Simulation summary

| Formula | Symmetry | Method | Result |
|---|---|---|---|
| beta-NpBr3 | - | r²SCAN+rVV10 | hole effective mass along a 2.5 mₑ; hole effective mass along the b axis 40 mₑ |
| wolframite-type MoMgO4 | - | DFT-r2SCAN | m* of holes at 23° from the c-axis 1.9 mₑ; hole effective mass at 23° from the normal to the bc plane 3.0 mₑ; hole effective mass along the b axis 5.5 mₑ |
| tetragonal TiCaO3 perovskite | - | DFT-r2SCAN | hole eff. mass (ab plane) 3.2 mₑ; hole effective mass along the c axis 1.3 mₑ |
| C8H6F3N5O2 | P-1, No. 2 | r²SCAN+rVV10 | m_h* (5° from a) 2.5 mₑ; hole effective mass at 10° from the b axis 13 mₑ |
| C24H26N8 | P-1, No. 2 | r²SCAN+rVV10 | m* of holes at 2° from the c-axis 3.5 mₑ; hole mass 14° off [1−10] 14 mₑ |
| ZnLi2Cs2F6 | R-3m, No. 166 | DFT-r2SCAN | hole eff. mass (ab plane) 20 mₑ; hole effective mass along the c axis 15 mₑ |
| Np2KBr6 | C2/m, No. 12 | r²SCAN+rVV10 | hole effective mass along the b axis 3.0 mₑ; hole mass 2° off [10−1] 3.9 mₑ; hole mass 3° off [101] 15 mₑ |
| La4AsP2N | Cmcm, No. 63 | r²SCAN+rVV10 | hole effective mass along a 0.21 mₑ; hole effective mass along the b axis 1.0 mₑ; hole effective mass along the c axis 1.2 mₑ |